Simulation summary

Crystal & Space group & System & Method & Electronic density of states near the Fermi level (within about 0.2 eV) [states/eV per atom] \\
\hline
GeNi$_3$ (0 0 1) & Pmmn & 8.6 Å thick & PBEsol & 1.000 \\